Computed values

A neutral Sn vacancy (V_Sn) in orthorhombic SnTe (No. 62) (Sn-rich limit) was studied in r²SCAN+rVV10, where its formation energy E_f equals 1.13 eV.
A neutral Ba vacancy (V_Ba) in orthorhombic In4IrBa (No. 51) (Ba-rich limit) was studied in r2SCAN, where its formation energy E_f equals 2.97 eV.
A neutral O vacancy in SrSiO3 (P-1) (site 2i at 0.23 0.89 0.62, O-rich) was studied in r2SCAN, where its formation energy E_f equals 5.96 eV.
A neutral O vacancy in GdNbO4 (C2/c) (site 8f at 0.24 0.47 0.2, O-rich) was studied in r2SCAN, where its formation energy E_f equals 6.08 eV.
A neutral Nb vacancy (V_Nb) in weberite-type NbGd3O7 (No. 63) (Nb-rich limit) was studied in r2SCAN, where its formation energy E_f equals 14.50 eV.
A neutral Zr vacancy (V_Zr) in A15 SnZr3 (No. 223) (Zr-rich limit) was studied in r2SCAN, where its formation energy E_f equals 1.67 eV.
Within r2SCAN, a neutral Ir vacancy (V_Ir) in orthorhombic perovskite IrCaO3 (Ir-rich limit) is found to have a formation energy E_f of 1.62 eV.
A neutral Cr vacancy in YCrTeO6 (P-31c) (Cr-rich) was studied in r²SCAN+U, where its formation energy E_f equals 8.92 eV.